Calculated properties

1. 10H-silicon carbide (P3m1), electrons as charge carriers: r2SCAN with spin–orbit coupling Seebeck coefficient at 600 K (doping 1e+18 per cm³) -595 μV/K, Seebeck coefficient at 600 K (doping 1e+19 per cm³) -397 μV/K, Seebeck coefficient at 600 K (doping 1e+20 per cm³) -206 μV/K, Seebeck coefficient at 600 K (doping 1e+21 per cm³) -56 μV/K
2. Cs₂(N₃)Br (P4/mbm), electrons as charge carriers: HSE06 with spin–orbit coupling Seebeck coefficient at 600 K (doping 1e+18 per cm³) -576 μV/K, Seebeck coefficient at 600 K (doping 1e+19 per cm³) -380 μV/K, Seebeck coefficient at 600 K (doping 1e+20 per cm³) -205 μV/K, Seebeck coefficient at 600 K (doping 1e+21 per cm³) -74 μV/K
3. FeTiTe (F-43m), electrons: HSE06 with spin–orbit coupling Seebeck coefficient at 600 K (doping 1e+18 per cm³) -884 μV/K, Seebeck coefficient at 600 K (doping 1e+19 per cm³) -686 μV/K, Seebeck coefficient at 600 K (doping 1e+20 per cm³) -487 μV/K, Seebeck coefficient at 600 K (doping 1e+21 per cm³) -290 μV/K
4. SrBi₂O₆ (P3̄1m), holes: HSE06 with spin–orbit coupling (remark: The holes are so heavy that they may hop rather than move in bands, which the calculation assumes) Seebeck coefficient at 600 K (doping 1e+18 per cm³) 891 μV/K, Seebeck coefficient at 600 K (doping 1e+19 per cm³) 692 μV/K, Seebeck coefficient at 600 K (doping 1e+20 per cm³) 494 μV/K, Seebeck coefficient at 600 K (doping 1e+21 per cm³) 296 μV/K
5. zinc sulfide (P3m1), electrons as charge carriers: HSE06 with spin–orbit coupling Seebeck coefficient at 600 K (doping 1e+18 per cm³) -378 μV/K, Seebeck coefficient at 600 K (doping 1e+19 per cm³) -191 μV/K, Seebeck coefficient at 600 K (doping 1e+20 per cm³) -59 μV/K
6. HfGa2 (I41/amd), electrons: r2SCAN with spin–orbit coupling (remark: The undoped crystal's own electrons and holes change the coefficient by 10 μV/K or more up to 10²¹ per cm³ at 300 K, up to 10²¹ at 600 K and up to 10²¹ at 900 K, and the second set's often at heavier doping and lower temperature too. Those values, of which some even have their sign reversed, hang on the overlap, and on giving electrons and holes the same relaxation time. HSE06 gives these bands no gap) Seebeck coefficient at 600 K (doping 1e+18 per cm³) 8 μV/K, Seebeck coefficient at 600 K (doping 1e+19 per cm³) 8 μV/K, Seebeck coefficient at 600 K (doping 1e+20 per cm³) 8 μV/K
7. hafnium silicon telluride (P4/nmm), electrons as charge carriers: HSE06 with spin–orbit coupling Seebeck coefficient at 600 K (doping 1e+19 per cm³) -3 μV/K, Seebeck coefficient at 600 K (doping 1e+21 per cm³) 0 μV/K
8. Ge2Sb2Se5 (P-3m1), holes: r2SCAN with spin–orbit coupling (remark: The undoped crystal's own electrons and holes change the coefficient by 10 μV/K or more up to 10¹⁸ per cm³ at 600 K and up to 10¹⁹ at 900 K, and the second set's often at heavier doping and lower temperature too. Those values hang on the gap, and on giving electrons and holes the same relaxation time. r2SCAN usually makes a gap too narrow. HSE06 gives these bands a gap of 0.38 eV) Seebeck coefficient at 600 K (doping 1e+21 per cm³) 92 μV/K
9. lanthanum diselenide (P4/nmm), holes: r2SCAN with spin–orbit coupling (remark: The undoped crystal's own electrons and holes change the coefficient by 10 μV/K or more up to 10²⁰ per cm³ at 300 K, up to 10²¹ at 600 K and up to 10²¹ at 900 K, and the second set's often at heavier doping and lower temperature too. Those values hang on the overlap, and on giving electrons and holes the same relaxation time. r2SCAN can close a real gap) Seebeck coefficient at 600 K (doping 1e+20 per cm³) 1 μV/K
10. Ir2ZnB2 (I4/mmm), holes: HSE06 with spin–orbit coupling Seebeck coefficient at 600 K (doping 1e+18 per cm³) 21 μV/K, Seebeck coefficient at 600 K (doping 1e+19 per cm³) 21 μV/K, Seebeck coefficient at 600 K (doping 1e+20 per cm³) 25 μV/K, Seebeck coefficient at 600 K (doping 1e+21 per cm³) 32 μV/K
11. KTl (P6₃/mmc), electrons as charge carriers: r2SCAN with spin–orbit coupling (remark: The undoped crystal's own electrons and holes change the coefficient by 10 μV/K or more up to 10¹⁹ per cm³ at 300 K, up to 10²⁰ at 600 K and up to 10²⁰ at 900 K, and the second set's often at heavier doping and lower temperature too. Those values, of which some even have their sign reversed, hang on the overlap, and on giving electrons and holes the same relaxation time. r2SCAN can close a real gap) Seebeck coefficient at 600 K (doping 1e+19 per cm³) -1 μV/K
12. BeS (P63mc), holes: HSE06 with spin–orbit coupling Seebeck coefficient at 600 K (doping 1e+18 per cm³) 646 μV/K, Seebeck coefficient at 600 K (doping 1e+19 per cm³) 449 μV/K, Seebeck coefficient at 600 K (doping 1e+20 per cm³) 262 μV/K, Seebeck coefficient at 600 K (doping 1e+21 per cm³) 114 μV/K
13. Cu₂CdSnSe₂S₂ (Fmm2), holes: HSE06 with spin–orbit coupling Seebeck coefficient at 600 K (doping 1e+18 per cm³) 641 μV/K, Seebeck coefficient at 600 K (doping 1e+19 per cm³) 444 μV/K, Seebeck coefficient at 600 K (doping 1e+20 per cm³) 260 μV/K, Seebeck coefficient at 600 K (doping 1e+21 per cm³) 114 μV/K
14. TiSe₅ (Cmcm), holes: r2SCAN with spin–orbit coupling (remark: The undoped crystal's own electrons and holes change the coefficient by 10 μV/K or more up to 10¹⁹ per cm³ at 300 K, up to 10¹⁹ at 600 K and up to 10²⁰ at 900 K, and the second set's often at heavier doping and lower temperature too. Those values, of which some even have their sign reversed, hang on the gap, and on giving electrons and holes the same relaxation time. r2SCAN usually makes a gap too narrow) Seebeck coefficient at 600 K (doping 1e+18 per cm³) -5 μV/K
15. ordered Mg₀.₂Zn₀.₈Se (P3m1), holes: r2SCAN with spin–orbit coupling Seebeck coefficient at 600 K (doping 1e+18 per cm³) 571 μV/K, Seebeck coefficient at 600 K (doping 1e+19 per cm³) 377 μV/K, Seebeck coefficient at 600 K (doping 1e+20 per cm³) 204 μV/K, Seebeck coefficient at 600 K (doping 1e+21 per cm³) 83 μV/K
16. ordered MgTe₀.₈Se₀.₂ (P3m1), holes: r2SCAN with spin–orbit coupling Seebeck coefficient at 600 K (doping 1e+18 per cm³) 504 μV/K, Seebeck coefficient at 600 K (doping 1e+19 per cm³) 311 μV/K, Seebeck coefficient at 600 K (doping 1e+20 per cm³) 169 μV/K, Seebeck coefficient at 600 K (doping 1e+21 per cm³) 87 μV/K